First-principles data

## BaSr4Ca8 intermetallic (space group C2/m), (110) face, film thickness 15.5 Å
DFT (r2SCAN) results
surface energy: 0.5 J/m²

## YSeO3F(001) surface (space group P2_1/c), film thickness 7.0 Å
DFT (r2SCAN) results
surface energy: 0.6 J/m²

## CaYIr2Ga intermetallic (space group Imm2), (100) face, film thickness 10.1 Å
BEEF-vdW results
remark: doubtful: it includes the strain energy of another functional's geometry
surface energy: 1.2 J/m²

## barium silver gold arsenide (Ba2AgAuAs2) (space group P-6m2), (11-20) face, film thickness 9.1 Å
hybrid DFT (HSE06) results
remark: doubtful: it includes the strain energy of another functional's geometry
surface energy: 0.7 J/m²